DFT results

Task: estimate the r2SCAN, from the Fermi surface result for Pt5PbGe (P4/mmm).
Answer: average plasma frequency ωp 2.46 eV

Task: estimate the r2SCAN, from the Fermi surface result for Mn₂PdH (I-4m2).
Answer: average plasma frequency ωp 4.42 eV

Q: What does r2SCAN, from the Fermi surface give for Ti₂NCl₂ (R-3m)?
A: The average plasma frequency ωp is 3.56 eV.

Task: estimate the r2SCAN+rVV10, from the Fermi surface result for Cs₃Tl₅ (Cmcm).
Answer: average plasma frequency ωp 1.72 eV

Q: What does r2SCAN+rVV10, from the Fermi surface give for Ta₃Te₂ (Cmme)?
A: The average plasma frequency ωp is 1.15 eV.

Task: estimate the r2SCAN+rVV10, from the Fermi surface result for YIrC (P4₂/mmc).
Answer: average plasma frequency ωp 4.89 eV

Q: What does r2SCAN+rVV10, from the Fermi surface give for Ca₂Cu₂Cl (P6₃/mmc)?
A: The average plasma frequency ωp is 4.20 eV.

Q: What does r2SCAN, from the Fermi surface give for TaPt₃ (P2₁/m)?
A: The average plasma frequency ωp is 2.63 eV.

Q: What does r2SCAN, from the Fermi surface give for D019 Ni₃Sn?
A: The average plasma frequency ωp is 4.10 eV.

Task: estimate the r2SCAN+rVV10, from the Fermi surface result for alpha-NbPd₃.
Answer: average plasma frequency ωp 4.56 eV

Q: What does r2SCAN+rVV10, from the Fermi surface give for ThAsTe₂ (Cmcm)?
A: The average plasma frequency ωp is 5.87 eV.

Task: estimate the r2SCAN+rVV10, from the Fermi surface result for Pb4Ta5Te2Se8 (R3m).
Answer: average plasma frequency ωp 3.68 eV

Task: estimate the r2SCAN, from the Fermi surface result for PtTe (R-3m).
Answer: average plasma frequency ωp 4.70 eV

Task: estimate the r2SCAN+rVV10, from the Fermi surface result for NaGa₅Ge (P4/nmm).
Answer: average plasma frequency ωp 6.38 eV

Task: estimate the r2SCAN+rVV10, from the Fermi surface result for KPdH₄ (Cmmm).
Answer: average plasma frequency ωp 2.07 eV

Task: estimate the r2SCAN, from the Fermi surface result for V-phase Sc₂AlSi₂.
Answer: average plasma frequency ωp 3.31 eV